Simulation summary

Within HSE06 on r2SCAN geometries, a Zn atom (bonded to 4 O; 3.33 Å from the defect) at an O vacancy (charge +2; the missing O was bonded to 4 Zn; nearest metals Zn at 2.3 Å, Zn at 2.4 Å, Zn at 2.6 Å, Zn at 3.3 Å and Zn at 3.4 Å) in amorphous Ga-Zn oxide (Ga:Zn = 1:5) (remark: such values missed their lab check; a learned potential made the glass; the sign means little, as η is near 1) is found to have a ⁶⁷Zn NQCC (C_Q) of -18.5 MHz.